Calculated properties

- amorphous silicon-boron-carbon (70 at.% Si, 13 at.% B and 17 at.% C, ρ = 2.314 g/cm³): r2SCAN+rVV10 (remark: a learned potential made the glass) modulus of elasticity in tension 135 GPa, avg. bond length 2.151 angstrom, energy of formation from the elements 0.316 eV atom⁻¹, calculated pressure -4.2 GPa
- amorphous Si63Al37 oxynitride with 63% N: r²SCAN (remark: a learned potential made the glass) static k value 8.41
- a-Si-Al-Sr-O-N (cation ratio Si:Al:Sr = 62:32:6, N/(N+O) = 0.53): r²SCAN (remark: a learned potential made the glass) static k value 8.79
- a-Ga–Ge–Te–Se (13 at.% Ga, 31 at.% Ge, 44.8 at.% Te and 11.2 at.% Se): r2SCAN+D3 (remark: a learned potential made the glass) form. energy -0.109 eV atom⁻¹
- amorphous Ge43Te57: r2SCAN with HSE06's shift (remark: a learned potential made the glass) refractive index at a wavelength of 1550 nm 4.724
- amorphous La58Hf42 oxide: r²SCAN (remark: a learned potential made the glass) static k value 22.3
- Fe–Zr–Co amorphous alloy (68 at.% Fe, 20 at.% Zr and 12 at.% Co): r²SCAN (remark: a learned potential made the glass) mass density 7.540 g cm⁻³, mean coordination 12.6, avg. bond length 2.710 angstrom, energy of formation from the elements 0.0284 eV atom⁻¹
- a-SiBZnOx (Si:B:Zn = 86:7:7): r2SCAN+rVV10 (remark: a learned potential made the glass) mass density 2.401 g cm⁻³, modulus of elasticity in tension 62.8 GPa, mean coordination of the cations 3.89, avg. bond length 1.629 angstrom, energy of formation from the elements -2.86 eV atom⁻¹